Computed values

According to r2SCAN+rVV10, rhombohedral Y5Tl2B8 (No. 166) has a bulk modulus B of 122 GPa.